DFT results

clean Pd(111) surface, Mg atom (in C5H5Mg; bonded to 5 C, and to 3 Pd of the surface) of reacted MgCp2 (split into C5H5Mg (on Pd) and C5H5 (on Pd)), coverage = 0.95/nm2; r2SCAN+rVV10 (remark: other products may be lower); shortest Mg–C bond length: 2.33 Å; Mg-C bond length (max): 2.34 Å; length of the shortest bond from magnesium to surface palladium: 2.61 Å; longest Mg–Pd(surf) bond length: 2.71 Å; Δz above the uppermost heavy atom of the adsorbate-free surface: 2.1 Å
cubic diamond (carbon), Si–vacancy pair (V_C–Si_C), overall spin moment 2 μB when the defect charge is 0, 1 μB when it is -1; HISS (remark: this method missed its lab check); E(0/-) - E_VBM: 1.73 eV; E_CBM - E(0/-): 4.29 eV
the gas-phase dissociative electron attachment e⁻ + SbMe2(NiPr2) → SbMe(NiPr2) + CH3⁻; ωB97M-V//ωB97X-D3(BJ) (remark: not checked against measurements); reaction threshold energy from thermochemistry at 0 K: 2.43 eV
unsupported (111) nanosheet comprising 10 cationic layers of orthorhombic Pca21-Hf₀.₅Zr₀.₅O₂, polarized along c, alternating planes of hafnium and zirconium, F⁻ attached to the positive face and fluorine substituted for oxygen on the negative face, 1 of each per 45 Å²; r2SCAN+rVV10 (remark: not checked against measurements); layer-resolved ECoN, cation layer 7 from the positive (P+) polar surface: 6.8; layer-resolved ECoN, cation layer 8 from the positive (P+) polar surface: 6.8; layer-resolved ECoN, cation layer 9 from the positive (P+) polar surface: 6.8; layer-resolved ECoN, cation layer 10 from the positive (P+) polar surface: 5.9
amorphous mixed oxide of indium, gallium and zinc in the atomic proportions 1:3:6, H atom (neighbours Zn at 1.68 Å (which has 3 O), Zn at 1.72 Å (4 O); nearest O at 2.66 and 2.70 Å) at interstitial H (charge -1; as H on metal; nearest metals Zn at 1.7 Å, Zn at 1.7 Å, Zn at 3.1 Å, Zn at 3.1 Å and Zn at 3.3 Å); r2SCAN meta-GGA (remark: such values missed their lab check, which had only other elements; a learned potential made the glass; usually not the lowest form at this charge; the sign means little, as η is near 1); ²H quadrupole coupling C_Q (eQV_zz/h): 0.039 MHz; η (EFG): 0.99
SiO₂(101) (α-cristobalite, 4.9 single silanols/nm²), reaction Sn-O-H* + TiCl4 → Sn-O-TiCl3* + HCl (next cycle's ligand exchange; following O-H* + SnCl4 → O-SnCl3* + HCl and then O-SnCl3* + H2O → O-SnCl2(OH)* + HCl and then O-SnCl2(OH)* + H2O → O-SnCl(OH)2* + HCl and then O-SnCl(OH)2* + H2O → O-Sn(OH)3* + HCl; the grafted Sn is bonded to one O and one OH of the surface), computational cell spanning 1.63 nm^2; HSE06-D3(BJ)//r2SCAN+rVV10 (remark: the starting surface has a lower form); slab ε_LUMO referenced to the vacuum level (after the step, any evolved gas removed): -3.50 eV
amorphous In-Ga-Zn oxide (In:Ga:Zn = 1:4:1), O atom (bonded to 3 Ga; 3.58 Å from the defect) at interstitial H (charge +1; as a hydroxyl; nearest metals Ga at 2.4 Å, Ga at 2.4 Å, Ga at 2.7 Å, In at 3.1 Å and Ga at 3.1 Å); r2SCAN meta-GGA (remark: not checked against measurements; a learned potential made the glass; without the cell's charged background, about 0.2 eV higher per unit of positive charge; with the core hole its sign may differ); O 1s binding energy shift in the initial-state approximation, relative to the O mean in the pristine film: 0.42 eV; O 1s BE shift (initial state only, same atom, defective minus pristine): 0.04 eV
bare Cu(100), Si atom (in Cl2HSi; bonded to H and 2 Cl, and to 4 Cu of the surface) of reacted SiHCl3 (split into Cl2HSi (on Cu) and Cl (on Cu)), coverage 0.99 per nm²; r2SCAN ΔSCF on r2SCAN+rVV10 geometries (remark: its lab check passed, but had no case like this; other products may be lower); BE(Si 2p3/2) relative to the Fermi edge with single-line experimental calibration: 101.01 eV